{"formula": "amorphous WO3", "case": "reaction W-O + H2 → W-H + H-O of one molecule with one W-O bond, at one 2.02 Å bond picked as typical, with the attacked W bonded to 5 O, and the leaving O to 2 W at an angle of 170° to the bond", "xc": "r²SCAN+rVV10", "remark": "a learned potential made the glass; its cells are open ones, with large voids; reducing the cations instead may be far more favourable; rough, as the saddle's unstable mode wasn't resolved; the attacked bond doesn't fully break", "change in zero-point energy from the isolated gas molecule and empty glass to the transition state [eV]": 0.16}
{"formula": "the aqueous cleavage of the Zn-O bond of Zn(OH)(H2O)2-OGa(OH)2(H2O) (a cluster model of an oxide of In, Ga, Zn or Sn, such as IGZO or ITO) by water", "case": "3 further explicit waters, in pure water, hydrolysis", "xc": "ωB97M-V/SMD//B3LYP-D4", "remark": "this method missed its lab check; includes the metal's uptake of water; the metal may hold too few waters; forms with a further bridge, which can be much lower, were left out", "free energy of the product complex with respect to the isolated reactants at 25 °C [kJ/mol]": 4.5}
{"formula": "amorphous oxide of In and Ga in the atomic ratio 2:1", "case": "O atom (bonded to 4 In; 2.83 Å from the defect) at an O vacancy (charge +2; the missing O was bonded to 4 In; nearest metals In at 2.2 Å, In at 2.4 Å, In at 2.6 Å, In at 2.7 Å and In at 3.5 Å)", "xc": "DFT-r2SCAN", "remark": "not checked against measurements; a learned potential made the glass; without the cell's charged background, about 0.2 eV higher per unit of positive charge; with the core hole its sign may differ", "initial-state O 1s binding energy relative to the average for oxygen in the defect-free film [eV]": 0.62, "O 1s binding energy shift in the initial-state approximation, relative to the same atom without the defect [eV]": 0.30}
{"formula": "CH3CNCH3 on Al/Cu-terminated θ-CuAl2(101)", "xc": "optB88-vdW//rev-vdW-DF2", "remark": "the same calculation in rev-vdW-DF2 missed its lab check", "formation energy referenced to gas-phase CH4, NH3 and H2 [eV]": 2.39}